{"formula": "Ga₃Al₂AsSb₄", "sg": "R3m, No. 160", "case": "-1.6% uniaxial strain along [0001]", "xc": "hybrid DFT (HSE06)", "calculated smallest direct gap [eV]": 0.213, "energy relative to the unstrained cell [meV/atom]": 2.402, "uniaxial stress, positive in tension [GPa]": -1.721}
{"formula": "LiScAuIn", "sg": "F4̄3m, No. 216", "xc": "TASK", "calculated smallest direct gap [eV]": 1.277}